Compound  Space group  Case  observed  Functional  Remark  Result
SeTeZr  -  freestanding sheet, +1.6% in-plane uniaxial strain perpendicular to the shortest lattice vector  -  PBEsol  -  average DOS within approximately ±0.2 eV of the Fermi level 0.254 states/eV per atom; energy relative to the unstrained structure 0.900 meV atom⁻¹; uniaxial stress (tension positive) 0.664 N/m
hexagonal cadmium telluride  P6<sub>3</sub>/mmc, #194  -  CdTe (F-43m): shear modulus = 14.2 GPa; CdTe (cubic, F-43m): Young's modulus = 36.52 GPa  revPBE  -  average DOS within approximately ±0.2 eV of the Fermi level 0.193 states/eV per atom; Fermi velocity averaged over the Fermi surface 4.044 10⁵ m/s; polycrystalline shear modulus in the Voigt-Reuss-Hill approximation 6.19 GPa; aggregate Young's modulus Y (VRH) 17.72 GPa; elastic stiffness c11 55.53 GPa; elastic stiffness c12 40.75 GPa
Mn2InB2  Cmmm  -  -  r2SCAN  -  average DOS within approximately ±0.2 eV of the Fermi level 0.467 states/eV per atom
cubic lanthanum hexaboride  Pm-3m, #221  in the SrB<sub>6</sub> lattice  -  PW91  -  average DOS within approximately ±0.2 eV of the Fermi level 0.137 states/eV per atom
alpha-tantalum hemicarbide  P-3m1, #164  -1% (0001) biaxial strain  -  revPBE  doubtful: the k-mesh, or the interpolation on it, may be too coarse  average DOS within approximately ±0.2 eV of the Fermi level 0.234 states/eV per atom; Fermi velocity averaged over the Fermi surface 4.105 10⁵ m/s
CuGaSeTe  -  sheet  -  r2SCAN  -  average DOS within approximately ±0.2 eV of the Fermi level 0.575 states/eV per atom
cubic perovskite CaO<sub>3</sub>V  -  -  -  PBE  -  average DOS within approximately ±0.2 eV of the Fermi level 0.304 states/eV per atom
orthorhombic GeSiTiW  Pmm2, #25  -  -  PBEsol  -  average DOS within approximately ±0.2 eV of the Fermi level 0.424 states/eV per atom